Calculated properties

tetragonal SrSnS₂F (P4/nmm), neutral S-on-Sn antisite defect, cell size N_atoms = 40 by DFT (PBEsol) → density of states within about 0.4 eV of the Fermi energy 0.239 states/eV per atom